Simulation summary

C_O-H complex near the a-HfO2/a-InGa3Zn2O8 interface, z = 0.1 Å into amorphous HfO2, with z = 0 at interface 1
functional: r2SCAN meta-GGA
remark: one site in one model; one charge is only metastable; the glass itself may hold the carrier; includes a wider rearrangement of the stack; its depth differs with its charge; the same calculation in HSE06 missed its lab check
thermodynamic transition level ε(+5/+1) relative to the valence band maximum of amorphous InGa3Zn2O8: 2.33 eV
thermodynamic transition level ε(+2/+1) relative to the valence band maximum of amorphous InGa3Zn2O8: 1.93 eV

an O vacancy with 2 N in place of 2 O beside it near the interface of amorphous Al2O3 on amorphous InGa3Zn2O8, 0.3 Å into the amorphous InGa3Zn2O8 from interface 1
functional: TASK
remark: one site in one model; involves a charge at which two N have bonded as N2 or its anion; includes a wider rearrangement of the stack; the same calculation in HSE06 missed its lab check
thermodynamic transition level ε(+5/+3) relative to the valence band maximum of amorphous InGa3Zn2O8: 1.12 eV